Simulation summary

Q: What does r2SCAN+rVV10 with HSE06 band edges give for Zn-site Ta (TaZn) in cubic zinc telluride (remark: a charge may not be stable)?
A: The q$_{max}$ (stable charge states) is 2 e.

Q: What does r2SCAN with HSE06 band edges give for Cd-site W (WCd) in hawleyite (cadmium sulfide) (remark: a charge may not be stable; a further charge may be stable)?
A: The q$_{max}$ (stable charge states) is 4 e.

Task: estimate the hybrid DFT (HSE06) result for Ca-site In (InCa) in fluorite calcium fluoride (remark: a further charge may be stable; this method missed its lab check).
Answer: q$_{max}$ (stable charge states) 1 e

Q: What does r2SCAN with HSE06 band edges give for Zn-site Nb (NbZn) in indium gallium zinc oxide (R3m, No. 160) (remark: a further charge may be stable)?
A: The q$_{max}$ (stable charge states) is 3 e and the lowest thermodynamically stable charge state is 1 e.

Task: estimate the DD-RSH-CAM result for S on O's site in Si2ON2 (Cmc21) (remark: the carriers may be the host's own; a charge may not be stable).
Answer: q$_{max}$ (stable charge states) 2 e

Q: What does hybrid DFT (HSE06) give for Cu-site Y (YCu) in cuprite (cuprous oxide) (remark: a further charge may be stable)?
A: The q$_{max}$ (stable charge states) is 2 e and the lowest thermodynamically stable charge state is 0.00 e.

Q: What does hybrid DFT (HSE06) give for Al-site As (AsAl) in w-aluminum nitride (remark: a further charge may be stable)?
A: The q$_{max}$ (stable charge states) is 2 e.

Q: What does r2SCAN with HSE06 band edges give for a Li interstitial defect (Li$_{i}$) in A-lanthanum oxide (remark: a lower state may be missing; a further charge may be stable)?
A: The q$_{max}$ (stable charge states) is 1 e and the lowest thermodynamically stable charge state is 0.00 e.

Task: estimate the hybrid DFT (HSE06) result for interstitial Ni in 2H-WSe2 (P63/mmc) (remark: a lower state may be missing; a further charge may be stable; this method missed its lab check).
Answer: q$_{max}$ (stable charge states) 1 e and lowest thermodynamically stable charge state 0.00 e

Q: What does DD-RSH-CAM give for O-site H (HO) in rutile titanium dioxide (remark: a further charge may be stable; this method missed its lab check)?
A: The q$_{max}$ (stable charge states) is 1 e and the lowest thermodynamically stable charge state is 0.00 e.

Q: What does DD-RSH-CAM give for Te on As's site in zinc-blende AlAs (F-43m) (remark: this method missed its lab check)?
A: The q$_{max}$ (stable charge states) is 1 e and the lowest thermodynamically stable charge state is 0.00 e.

Q: What does DD-RSH-CAM give for Al-site Ge (GeAl) in ordered Ga$_{0.125}$Al$_{0.875}$N (Cm, No. 8) (an ordered alloy, on the 4b site with 4 N neighbours at a mean 1.89 Å) (remark: this method missed its lab check)?
A: The q$_{max}$ (stable charge states) is 1 e and the lowest thermodynamically stable charge state is -1 e.

Q: What does r2SCAN with HSE06 band edges give for Ga-site Pt (PtGa) in zinc-blende gallium arsenide (F$\bar{4}$3m, No. 216) (remark: a further charge may be stable)?
A: The q$_{max}$ (stable charge states) is 1 e.

Q: What does DD-RSH-CAM give for a Na interstitial defect (Na$_{i}$) in PZT 50/50 (R3m, No. 160) (remark: a lower state may be missing; a further charge may be stable; this method missed its lab check)?
A: The q$_{max}$ (stable charge states) is 1 e and the lowest thermodynamically stable charge state is 0.00 e.

Task: estimate the r2SCAN with HSE06 band edges result for a Si interstitial defect (Si$_{i}$) in zirconia (P4$_{2}$/nmc, No. 137) (remark: a further charge may be stable; a lower state may be missing).
Answer: q$_{max}$ (stable charge states) 4 e

Q: What does r2SCAN with HSE06 band edges give for Ti on C's site in 4H-SiC (P63mc) (on the 2b site with 4 Si neighbours at a mean 1.88 Å) (remark: a charge may not be stable; this method missed its lab check)?
A: The q$_{max}$ (stable charge states) is 3 e and the lowest thermodynamically stable charge state is -1 e.

Task: estimate the hybrid DFT (HSE06) result for a Mg interstitial defect (Mg$_{i}$) in zinc-blende gallium phosphide (F$\bar{4}$3m, No. 216) (remark: a lower state may be missing; this method missed its lab check).
Answer: q$_{max}$ (stable charge states) 2 e and lowest thermodynamically stable charge state 0.00 e

Task: estimate the r2SCAN with HSE06 band edges result for a substitutional Co impurity (CoSi) in diamond cubic silicon (remark: a further charge may be stable; this method missed its lab check).
Answer: q$_{max}$ (stable charge states) 1 e and lowest thermodynamically stable charge state -1 e

Task: estimate the DD-RSH-CAM result for Se-site C (CSe) in rhombohedral indium monoselenide (on the 3a site with 3 In neighbours at a mean 2.65 Å) (remark: a further charge may be stable).
Answer: q$_{max}$ (stable charge states) 0.00 e and lowest thermodynamically stable charge state -1 e

Q: What does r2SCAN with HSE06 band edges give for O-site C (CO) in rock-salt magnesium oxide?
A: The q$_{max}$ (stable charge states) is 4 e and the lowest thermodynamically stable charge state is -2 e.

Q: What does DD-RSH-CAM give for interstitial Al in ferroelectric LiNbO3 (R3c) (remark: a lower state may be missing; the guest may have taken a host atom's site; a further charge may be stable; this method missed its lab check)?
A: The q$_{max}$ (stable charge states) is 3 e.

Q: What does DD-RSH-CAM give for Ga-site Sb (SbGa) in CuAu-ordered Ga$_{0.5}$Al$_{0.5}$As (P$\bar{4}$m2, No. 115) (an ordered alloy)?
A: The q$_{max}$ (stable charge states) is 2 e.

Q: What does DD-RSH-CAM give for In on Sr's site in cubic SrTiO3 (Pm-3m) (remark: a further charge may be stable; this method missed its lab check)?
A: The q$_{max}$ (stable charge states) is 1 e and the lowest thermodynamically stable charge state is -1 e.

Task: estimate the hybrid DFT (HSE06) result for Be-site In (InBe) in bromellite (beryllium oxide) (remark: this method missed its lab check).
Answer: q$_{max}$ (stable charge states) 1 e and lowest thermodynamically stable charge state -3 e